Simulation summary

| Compound | Symmetry | Case | Theory | Remark | Result | expt. |
|---|---|---|---|---|---|---|
| ordered AlP₀.₇₅Sb₀.₂₅ | I-42m | - | M06-SX | - | computed minimum direct energy gap 1.804 eV | - |
| Mg₂CdZnO₄ | R-3m | - | DFT-r2SCAN | - | isotropic average of the lattice thermal conductivity tensor at room temperature 8.105 W m-1 K-1; κph(300 K) perpendicular to the c axis 9.323 W m-1 K-1; κph ∥ c at room temperature 5.670 W m-1 K-1; orientation-averaged phonon thermal conductivity at room temperature for isotopically pure material 8.326 W m-1 K-1 | - |
| TiNb2 | I4/mmm | - | AM05 | - | V/N 17.2 Å^3/atom | - |
| As2Ga2AlSb5 | R3m | - | DFT-r2SCAN | - | D_calc 4.897 g/cc; mean distance to the closest neighbouring atom 2.669 Å; unit-cell edge length a 4.283 Å; unit-cell edge length c 59.23 Å; As-site bond length averaged over the 4 nearest neighbours 2.890 Å | - |
| brownmillerite Sr₂In₂O₅ | Ima2 | +0.8% uniaxial deformation along [100] | DFT (LDA) | - | computed E_gap 0.91 eV | - |
| ordered Si₀.₅Ge₀.₅ | R-3m | - | DFT (LDA) | - | lowest Γ-point phonon frequency excluding acoustic modes (imaginary reported as negative) 58.67 cm^-1 | - |
| rock-salt strontia | Fm-3m | uniaxially strained by -2.4% along [111], zero transverse strain | DFT-r2SCAN | - | lowest Γ-point phonon frequency excluding acoustic modes (imaginary reported as negative) 225.8 cm^-1; average ε∞ 3.530; direction-averaged n(0) 1.879; birefringence Δn (ne − no) -0.008 | unstrained SrO (Fm-3m): electronic permittivity = 3.31 (square of refractive index), refractive index = 1.871 (at 589 nm) |
| LaNiO₄ | P-1 | uniaxially strained by +2% along [001], zero transverse strain | PET-OMat-S (machine-learned potential) | without LO-TO splitting | highest optical phonon frequency at Γ 819 cm^-1 | - |